Within r2SCAN ΔSCF on r2SCAN+rVV10 geometries, an N atom (in C8H25N4Sn; bonded to 2 C and Sn; one of 2 alike) of reacted Sn(NMe2)4 (turned into C8H25N4Sn (with H from the slab, on O)) on amorphous SiO2 with 4.1 OH per nm² (coverage 0.69 per nm²) (remark: not checked against measurements; one small patch, and a learned potential made the glass; the surface is metastable, as it has a lower form; other products may be lower) is found to have a N 1s core-level shift relative to N bonded to 2 C and Sn in gas-phase Sn(NMe2)4 of -0.16 eV, a N 1s core-electron binding-energy shift excluding final-state relaxation, relative to N coordinated by 2 C and Sn in gas-phase Sn(NMe₂)₄ of 0.43 eV and a final-state (screening) part of the N 1s shift (relative to N bonded to 2 C and Sn in gaseous Sn(NMe2)4) of -0.59 eV.

interstitial Cl in amorphous In-Ga-Zn oxide (In:Ga:Zn = 1:3:6) (at a site where it rests at charge -1 as a chloride ion, with Cl bonded to Ga at 2.49 Å, Zn at 2.53 Å, Zn at 2.70 Å, Fermi level at the conduction band minimum, against ½Cl2) was studied in DD-PBE0 (remark: a learned potential made the glass; not checked against measurements; one site in one model), where its formation energy in charge state -1 equals -1.46 eV.

wurtzite Al0.67Sc0.33N with substitutional Zn on 12.5% of cations, charge-compensated by N vacancies on 4.17% of the N sublattice (0 GPa, Al26Sc16Zn6N46 quasirandom supercell, single configuration) was studied in HSE06 (remark: the same calculation in r2SCAN+rVV10 missed its lab check), where its electromechanical coupling coefficient k_t² equals 21.4 %.

the gas-phase dissociative ionization e⁻ + SbH2Et → SbHEt + H⁺ + 2 e⁻ was studied in B2GP-PLYP-D3(BJ)//ωB97X-D3(BJ) (remark: not checked against measurements), where its 0 K thermochemical threshold energy equals 16.30 eV.

rutile-phase TiO2 containing 2 Sc in place of Ti and 1 vacant O site per 8 formula units ((110)-oriented film constrained to the SnO2 lattice, most stable arrangement tested, Cm phase, ideal rutile frame with a ≤ b, single-domain state at fixed strain and 0 K) was studied in PBEsol (remark: the same calculation in r2SCAN+rVV10 missed its lab check; for one orientation of the dopants; the cell is polar, so this may be a frozen ferroelectric's response; r2SCAN+rVV10 missed a lab check of how strain shifts anatase's soft mode; undoped rutile TiO2 comes out much too soft), where its change in out-of-plane polarization from 0 to 1 MV/cm, for the softer sign of the field equals 2.71 μC cm⁻² and its out-of-plane energy storage density at 1 MV/cm (softer polarity) equals 1.37 J/cm³.

Within HSE06, nitrogen incorporated in place of oxygen in an amorphous In-Ga-O network (In-to-Ga ratio of 1 to 2) (for EF at the conduction band minimum and ½N2 and ½O2 reservoirs, at the oxygen site formerly bound to gallium at 1.94 and 1.97 Å and indium at 2.19 Å) (remark: a learned potential made the glass; not checked against measurements, and a related check on crystals missed; one site in one model) is found to have a formation energy in charge state +1 of 5.92 eV and a formation energy in charge state -1 of 3.97 eV.

Within r2SCAN, an In atom (bonded to 5 O; 2.52 Å from the defect) at an O vacancy holding two H (charge 0; as two H on metals; the missing O was bonded to 1 In and 3 Zn; nearest metals Zn at 1.9 Å, In at 2.0 Å, Zn at 2.1 Å, Zn at 2.9 Å and Zn at 3.1 Å) in amorphous InGaZnO4 of low density (4.75 g/cm³) (remark: such values missed their lab check, which had only other elements; a learned potential made the glass) is found to have a ¹¹⁵In NMR quadrupolar coupling parameter C_Q of -95 MHz and an electric field gradient asymmetry parameter of 0.71.

An ordered monolayer of the phosphonic acid C8H19O3P (R-PO(OH)2 → RPO3H* + ½ H2, R = octyl) on pristine (111) facet of Ir (surface density 4.49 molecules per nm², 2 in each cell) was studied in rev-vdW-DF2 (remark: not checked against measurements; a thicker slab probably binds a little more strongly), where its energy of reaction per attached molecule starting from the unfunctionalised substrate and the gas (negative if downhill) equals -1.85 eV and its monolayer formation energy per unit area from the uncoated surface and the gas (negative if favourable) equals -8.3 eV/nm².